| Formula | Space group | Case | Functional | Calculated smallest direct gap [eV] | measured |
|---|---|---|---|---|---|
| PbZrO3 | Amm2 | +3.38% shear strain between [001] and [010] | WC | 2.800 | - |
| BrI$_2$K$_3$ | P-3m1 | - | PBEsol | 3.658 | - |
| Br$_4$ORb$_6$ | R-3c | on the lattice of Cs6OBr4 | HSE06+D3(BJ) | 2.575 | - |
| CsRbPtI6 | F-43m | - | HSE03 | 0.962 | - |
| Al$_4$PSb$_3$ | Pmm2 | +1% biaxial strain in the (001) plane | HSE06@PBE | 1.239 | - |
| yttrium indium nitride Y$_2$InN$_3$ | P-3m1 | - | HSEsol | 3.012 | - |
| TiSn3S3Se5 | P3m1 | +1% biaxial strain in the (0001) plane | HSE06 | 1.066 | - |
| CuAu-ordered InGaP2 | P-4m2 | - | GW (G0W0 from PBE) | 1.627 | Ga0.5In0.5P (alloy, F-43m): band gap 1.85 eV (direct) |
| scandium bismuth oxide ScBiO$_3$ | Cc | -3.6% biaxial strain in the (100) plane | HSE03 | 3.476 | - |
| Mo$_2$SeTe$_7$W$_2$ | P3m1 | - | rev-vdW-DF2 | 0.698 | - |
| barium zirconium titanium oxide Ba$_2$ZrTiO$_6$ | P4mm | - | HSE06 | 3.897 | - |
| bismuth sulfide Bi$_2$S$_3$ | Pnma | -1% uniaxial strain along [010] | HSE06 | 1.895 | Bi2S3 (Pnma): smallest direct gap 1.7 eV (electrodeposited film) |